{"compound": "Ti4CoPd", "space_group": "P4/mmm", "method": "WC", "DOS within ~0.2 eV of EF [states/eV per atom]": 0.770, "spin polarization ratio near the Fermi energy [%]": 1.33, "maximum spin magnetic moment on a single atom [μB]": 0.583}
{"compound": "Mo2W3Nb(110) slab", "space_group": "Imma", "system": "8.1 Å thick film", "method": "optB88-vdW", "DOS within ~0.2 eV of EF [states/eV per atom]": 0.798}
{"compound": "NaLi2LaP2", "space_group": "P-3m1", "system": "(11-20) surface, 4.3 Å film", "method": "hybrid DFT (HSE06)", "average nearest-neighbour interatomic distance [angstrom]": 2.604, "slab thickness between the outermost nuclei [angstrom]": 3.119, "shortest interatomic distance [angstrom]": 2.492}
{"compound": "Zn3Cu2AuHf3", "space_group": "P31m", "system": "neutral vacant Zn site (VZn), 27 atoms per supercell", "method": "DFT (LDA)", "DOS within ~0.4 eV of EF [states/eV per atom]": 0.696}
{"compound": "In3Ag5", "space_group": "Cmmm", "system": "Au atom occupying an Ag lattice site (AuAg) (site 1 of 3), site fraction 1/20", "method": "DFT (r2SCAN)", "DOS within ~0.4 eV of EF [states/eV per atom]": 0.303}
{"compound": "Cs2GeBr6(110) slab", "space_group": "Fm-3m", "system": "3.8 Å thick film", "method": "hybrid DFT (HSE06)", "electron affinity (EA) [eV]": 4.3}
{"compound": "Fe2Co2Ni3Au5", "space_group": "Cm", "method": "DFT-PBEsol", "ΔHf [eV per atom]": 0.1}
{"compound": "In4Cu4Se7S", "space_group": "Imm2", "method": "B3LYP", "median optical transition energy E_med [eV]": 5.368}
{"compound": "CaPd6Cu6", "space_group": "C2/m", "system": "neutral Cu-on-Pd antisite (site 3 of 3), 26-atom cell, from the pure elements", "method": "DFT-PBEsol", "formation enthalpy [eV]": 0.4}
{"compound": "Sc4CBi2", "space_group": "I4/mmm", "method": "DFT (r2SCAN)", "DOS within ~0.4 eV of EF [states/eV per atom]": 0.723}
{"compound": "TaW2N3", "space_group": "P3m1", "system": "neutral W vacancy (site 1 of 4), 48-atom cell", "method": "hybrid DFT (HSE06)", "DOS within ~0.4 eV of EF [states/eV per atom]": 0.348}
{"compound": "LaNaCs2Br4Cl2", "space_group": "I4/mmm", "method": "SevenNet-l3i5+D3(BJ) (machine-learned potential)", "highest Γ-point phonon frequency of the simulation cell [cm⁻¹]": 248.0}
{"compound": "MgCd4STe4", "space_group": "P1", "method": "PBEsol0", "calculated band-gap energy [eV]": 2.1}
{"compound": "MnCaF6", "space_group": "P312", "system": "Bi atom occupying a Ca lattice site (BiCa), site fraction 1/6", "method": "AK13", "total spin magnetic moment of the cell [μB]": 19, "maximum spin magnetic moment on a single atom [μB]": 3.043}
{"compound": "Al3GaInP5(100) slab", "space_group": "Imm2", "system": "5.9 Å thick film", "method": "hybrid DFT (HSE06)", "calculated band-gap energy [eV]": 1.1}
{"compound": "BiCuSr", "space_group": "P63/mmc", "method": "DFT-PBEsol", "ΔHf [eV per atom]": -0.5}
{"compound": "MgAlGaO4", "space_group": "Imma", "method": "SevenNet-l3i5 (machine-learned potential)", "θD from the mean sound velocity [K]": 667.5}
{"compound": "Ti2Nb8Ge3Si3", "space_group": "P1", "method": "optB88-vdW", "DOS within ~0.4 eV of EF [states/eV per atom]": 0.670}
{"compound": "Ru6NbTa2Ti3", "space_group": "I4mm", "system": "neutral vacant Ru site (VRu) (site 1 of 3), 24 atoms per supercell", "method": "DFT (LDA)", "DOS within ~0.4 eV of EF [states/eV per atom]": 0.833}
{"compound": "Mo4Ta3", "space_group": "I4/mmm", "method": "DFT-PBEsol", "C33 [GPa]": 434.0, "C44 [GPa]": 84.52, "ν_VRH": 0.322, "longitudinal wave speed cL in a polycrystal [km s⁻¹]": 5.391, "aggregate shear-wave velocity VS [km s⁻¹]": 2.765, "θD from the mean sound velocity [K]": 364.9}
{"compound": "Sn3Pd2Mg8(100) slab", "space_group": "Cmmm", "system": "13.0 Å thick film", "method": "DFT-PBEsol", "work function Φ [eV]": 3.9}
{"compound": "Al4NiPtRu2(110) slab", "space_group": "P4/mmm", "system": "6.4 Å thick film", "method": "DFT (r2SCAN)", "DOS within ~0.2 eV of EF [states/eV per atom]": 0.407}
{"compound": "PtTeSe4", "space_group": "P-1", "system": "sheet, 2 layers", "method": "r²SCAN+D3(BJ)", "CBM effective mass [mₑ]": 0.43}
{"compound": "PdYGe2(001) slab", "space_group": "Cmcm", "system": "6.4 Å thick film", "method": "mBEEF", "remark": "doubtful: it includes the strain energy of another functional's geometry", "specific surface energy [J/m2]": 1.1}